DFT results

Zr-Pd-Bi compound ZrPd2Bi in #123
functional: r²SCAN
formation energy per atom: -0.57 eV per atom

Li6MnSe4 (lithium manganese selenide) in #186
functional: r²SCAN
formation energy per atom: -1.28 eV per atom

TlMnSeF2 in P4/mmm
functional: r²SCAN
formation energy per atom: -1.79 eV per atom

Y-Cu-Zn compound Y6Cu5Zn in #65
functional: r²SCAN
formation energy per atom: -0.25 eV per atom

Mn2SnO4 (manganese tin oxide) in #55
functional: r2SCAN+U
formation energy per atom: -1.98 eV per atom

La-Pd-Au-In compound LaPdAuIn in #160
functional: r²SCAN
formation energy per atom: -0.79 eV per atom

La-Mg-Cu-Zn compound LaMgCuZn in #216
functional: r²SCAN
formation energy per atom: -0.23 eV per atom

K2Cr4O13 (potassium chromium oxide) in #7
functional: r²SCAN
formation energy per atom: -1.87 eV per atom

CsPt(PO4)2 in R-3
functional: r²SCAN
formation energy per atom: -1.80 eV per atom

CsVP2O7 in #14
functional: r2SCAN+U
formation energy per atom: -2.60 eV per atom

RbLuTe4 (rubidium lutetium telluride) in #125
functional: r2SCAN+rVV10
formation energy per atom: -1.03 eV per atom

NdMnPO in #129
functional: r²SCAN
formation energy per atom: -2.15 eV per atom

Y6CoCl10 in P-1
functional: r2SCAN+rVV10
formation energy per atom: -2.20 eV per atom

RbCaNpCl6 in P-31c
functional: r2SCAN+U
formation energy per atom: -2.48 eV per atom

Mg6FeGa2 in P-62m
functional: r²SCAN
formation energy per atom: 0.00 eV per atom

MnVS3 in P21/m
functional: r²SCAN
formation energy per atom: -1.04 eV per atom

ordered Ba0.4Sr0.4Ca0.2TiO3 in #6
functional: r²SCAN
formation energy per atom: -3.42 eV per atom

Ca2MgPtAl3Ge2 in #38
functional: r²SCAN
formation energy per atom: -0.71 eV per atom

Au-Bi compound Au5Bi6 in #12
functional: r2SCAN+rVV10
formation energy per atom: 0.05 eV per atom

AsP in P-3m1
functional: r2SCAN+rVV10
formation energy per atom: 0.07 eV per atom

CsNaPuCl6 (cesium sodium plutonium chloride) in #163
functional: r2SCAN+U
formation energy per atom: -2.15 eV per atom

YTa3O9 (yttrium tantalum oxide) in #62
functional: r²SCAN
formation energy per atom: -3.30 eV per atom

Rb2BaGeBr6 in #14
functional: r2SCAN+rVV10
formation energy per atom: -1.70 eV per atom

Fr-In-Ga compound Fr3InGa8 in #119
functional: r²SCAN
formation energy per atom: -0.18 eV per atom